Calculated properties

P3Se4 (space group R-3m, rhombohedral) by SOGGA (remark: doubtful: it includes the strain energy of another functional's geometry) => E_form 0.1 eV/atom
Ir4Ru2NbTa (space group Pmm2, orthorhombic) by MACE-MPA-0 (machine-learned potential) => E_form -0.5 eV/atom
Ti2Ba3O7 (space group Imm2, orthorhombic) by r²SCAN-L (remark: doubtful: it includes the strain energy of another functional's geometry) => E_form -3.3 eV/atom
Ga3Co2 (space group P-3m1, trigonal) by SevenNet-0 (machine-learned potential) => E_form -0.3 eV/atom
Ag2AlSbSe4 (space group Cmme) by DFT-r2SCAN => E_form -0.3 eV/atom
Zn5CdGeO8 (space group Immm) by DFT-r2SCAN => E_form -1.6 eV/atom
Mg4Pd3Cu (space group R-3m) by DFT-r2SCAN => E_form -0.6 eV/atom
BaSn (space group P63/mmc) by DFT-HSE06 (remark: doubtful: it includes the strain energy of another functional's geometry) => E_form -0.5 eV/atom
TlFe7N2 (space group P4/mmm, tetragonal) by SOGGA => E_form -0.1 eV/atom
Al3Ta2 (space group I4/mmm, tetragonal) by DFT-PBEsol => E_form -0.1 eV/atom [experiment: Al3Ta2 (phase not stated): formation enthalpy = -94.6 kJ/mol (298 K, Knudsen effusion mass spectrometry)]
C18H10Cl2Sb2O4 (space group P21/c) by r²SCAN+D3(BJ) => E_form -0.1 eV/atom
Li2BaSiS3Se (space group P1, triclinic) by SCAN (remark: doubtful: it includes the strain energy of another functional's geometry) => E_form -1.6 eV/atom
Y3SiN (space group Cmcm, orthorhombic) by MACE-MPA-0 (machine-learned potential) => E_form -1.0 eV/atom
Ti3Rh4Ni (space group P4/mmm) by DFT-r2SCAN => E_form -0.7 eV/atom
CoMoSi (space group P4/nmm, tetragonal) by DFT-PBEsol => E_form -0.5 eV/atom
Lu2ScO2 (space group I4/mmm) by DFT-PBEsol => E_form -2.1 eV/atom